Task: estimate the PET-OMat-S (machine-learned potential) result for HgSeSnTe in Pmm2, #25 (+1.5% uniaxial strain along [010]).
Answer: energy relative to the unstrained cell 1.343 meV/atom and uniaxial stress, positive in tension 0.930 GPa